Calculated properties

| Formula | Symmetry | Method | Result |
|---|---|---|---|
| Mn2Li2GeAs | #99 | r2SCAN meta-GGA | density ρ 4.41 g/cc; E_compound − E_competing phases 78 meV/atom; energy of cohesion 3.18 eV atom⁻¹; Fermi-level density of states 0.40 per eV per atom |
| ordered Mg0.5Zn0.5SiAs2 | #82 | DD-r2SCANH with spin-orbit coupling | Eg^dir − Eg (DD-r2SCANH) 0.00 eV |